1. GePt3Sc4 (R-3m): r²SCAN N(EF) 0.59 per eV per atom
2. Ni2SbTi2 (P4/mbm): r²SCAN N(EF) 0.46 per eV per atom
3. LiNa4Pa3Se8 (R-3m): r²SCAN+rVV10 N(EF) 0.42 per eV per atom
4. HfOsGe (P-62m): r²SCAN N(EF) 0.39 per eV per atom
5. AsPSb2Zr4 (P-3m1): r²SCAN N(EF) 0.27 per eV per atom
6. Te3YZr (P2_1/m): r²SCAN+rVV10 N(EF) 0.13 per eV per atom
7. NiV11O18 (P1): r²SCAN+U N(EF) 0.23 per eV per atom
8. La2YGaC (P4/mmm): r²SCAN N(EF) 0.42 per eV per atom
9. BaGa2Pt5 (Immm): r²SCAN N(EF) 0.30 per eV per atom
10. La2Rh7 (R-3m): r²SCAN N(EF) 0.92 per eV per atom
11. Rh3Si2Y (P6/mmm): r²SCAN N(EF) 0.25 per eV per atom
12. Mg4Ag2Zn2Ga (P-1): r²SCAN N(EF) 0.23 per eV per atom
13. Ca2PdRh3Sb4 (P-4m2): r²SCAN N(EF) 0.51 per eV per atom
14. BaZr2F11 (Ibam): r²SCAN N(EF) 0.75 per eV per atom
15. Bi2LaRh3 (P2_1/m): r²SCAN N(EF) 0.58 per eV per atom
16. YScMgIn (F-43m): r²SCAN N(EF) 0.67 per eV per atom